First-principles data

Q: What does HSE06 give for Al<sub>2</sub>O<sub>6</sub>PbZr(11-20) surface (P-3m1) (6.9 Å thick film)?
A: The calculated VBM–CBM gap is 2.70 eV.

Q: What does r2SCAN give for MgSnSr(001) surface (Pnma) (8.7 Å thick film)?
A: The calculated smallest valence-to-conduction band gap at the same k-point is 0.386 eV.

Q: What does rSCAN give for a Ca dopant on a Ta site in Ba<sub>2</sub>LaO<sub>6</sub>Ta (R-3) (1 of 4 replaced) (remark: doubtful: it includes the strain energy of another functional's geometry)?
A: The substitution energy is 9.03 eV.

Task: estimate the HSE06 result for the (100) surface of MgSnP (P4/nmm) (13.1 Å film).
Answer: calculated VBM–CBM gap 0.00 eV

Task: estimate the HSE06 result for an Au dopant on an Ir site in IrRhY<sub>2</sub> (Fm-3m) (1 of 8 replaced).
Answer: density of states within about 0.4 eV of the Fermi energy 0.351 states/eV per atom

Q: What does PBEsol give for Hf<sub>2</sub>NiZr(110) surface (P4/mmm) (6.7 Å thick film)?
A: The γ<sub>surf</sub> is 1.89 J m⁻².

Q: What does M05 give for GeMgNa<sub>4</sub>Se<sub>6</sub>Si (P1)?
A: The calculated VBM–CBM gap is 4.25 eV.

Task: estimate the r²SCAN+D4 result for Cd<sub>4</sub>KP<sub>3</sub> (R-3m).
Answer: calculated maximum gap around the Fermi energy 0.336 eV and calculated electronic gap between occupied and empty levels 0.336 eV

Q: What does HSE06 give for Ni4CuRhAl8 (Cmmm)?
A: The density of states within about 0.4 eV of the Fermi energy is 0.434 states/eV per atom and the mixing enthalpy with respect to I4/mmm Ni<sub>2</sub>CuAl<sub>4</sub> and I4/mmm Ni<sub>2</sub>RhAl<sub>4</sub> is 15.16 meV/atom.

Task: estimate the r²SCAN+SOC result for a Si dopant on a C site in CHf<sub>2</sub>Zn (P6<sub>3</sub>/mmc) (1 of 8 replaced) (remark: doubtful: it includes the strain energy of another functional's geometry).
Answer: substitution energy 3.29 eV

Q: What does r2SCAN give for Co<sub>2</sub>MoPt(100) surface (I-4m2) (5.5 Å thick film)?
A: The net spin moment is 0.94 μB/atom.

Task: estimate the PET-MAD-S 1.6 (machine-learned potential) result for CaO<sub>6</sub>Ra<sub>2</sub>W (Fm-3m).
Answer: atomic volume 15.7 Å^3/atom

Task: estimate the r2SCAN result for a Zn dopant on an Al site in Al<sub>4</sub>CuRu<sub>3</sub> (P4/mmm) (12.5% Zn doping).
Answer: a 4.186 Å, c-axis length 6.010 Å, average distance from the impurity site to the 14 nearest atoms 2.752 Å and per-atom volume change ΔV/V<sub>0</sub> -0.026 %

Q: What does optB88-vdW give for Y2TaNbO8 (C2)?
A: The atomic volume is 12.5 Å^3/atom.

Task: estimate the HSE06 result for LaPdSi(11-20) surface (P6<sub>3</sub>/mmc) (6.3 Å thick film).
Answer: calculated VBM–CBM gap 0.00 eV

Task: estimate the PBEsol result for Eu<sub>2</sub>O<sub>2</sub>S (P-3m1).
Answer: a 3.840 Å, c-axis length 6.638 Å, density 7.210 g/cc, mean NN distance 2.413 Å and minimum nearest-neighbour distance 2.293 Å
In the lab, it shows a = 3.869, c = 6.646 Å (powder, XRD pattern fitting) and a density of 7.04 g/cm³ (hexagonal).